Calculated properties

orthorhombic germanium oxide (GeO₂) [Pbcn], start: r²SCAN, carriers: holes; G0W0 from r2SCAN; single-shot GW effective mass of holes in the lightest direction: 0.99 m_e; G0W0 hole effective mass along the heaviest direction: 8.93 m_e; assured hole density-of-states effective mass (G0W0): 4.36 m_e; hole complexity factor (G0W0): 3.0; assured hole complexity factor (G0W0): 2.9